At the PET-MAD-S 1.6 (machine-learned potential) level, a substitutional lead impurity at the indium site (site 1 of 2) in Y₉In₃O₂ (P-3m1, No. 164) (substitution level 1/6) shows a substitution energy of 0.18 eV. At the PET-OMat-S (machine-learned potential) level, Nb₂Mo₂WAl (Cm, No. 8) shows a cell volume per atom of 16.7 Å3/atom. According to r2SCAN+D3(BJ)-ATM, Mg2ZnGa9 (P4/mmm) has a near-Fermi-level density of states (DOS, window half-width ≈ 0.4 eV) of 0.330 states/eV per atom. According to PBEsol, MgNiO₂ (P-6m2, No. 187) has a near-Fermi-level density of states (DOS, window half-width ≈ 0.4 eV) of 0.527 states/eV per atom, a spin polarisation near the Fermi level of -19.54 % and a largest atomic spin magnetic moment of 0.375 μB. According to HSE06, LaZr₇Si₄ (Immm, No. 71) (close dopant pair) has a near-Fermi-level density of states (DOS, window half-width ≈ 0.4 eV) of 0.557 states/eV per atom. At the HSE06 level, ordered FeSi₄As₁.₅P₂.₅ (P1, No. 1) shows a photon energy at which the absorption coefficient reaches 10 μm⁻¹ of 2.651 eV, a reflectance R at λ = 589 nm of 37.78 %, a n at 589 nm of 4.190, an absorption index k at 589 nm of 0.006, a n at 193 nm of 2.206 and an absorption index k at 193 nm of 3.403. According to rev-vdW-DF2, MgPd₁₄In (P4/mmm, No. 123) has a near-Fermi-level density of states (DOS, window half-width ≈ 0.4 eV) of 1.200 states/eV per atom. At the PET-MAD-S 1.6 (machine-learned potential) level, ordered Cd₀.₆Hg₀.₄Se₀.₂S₀.₈ (Imm2, No. 44) shows a cell volume per atom of 26.3 Å3/atom.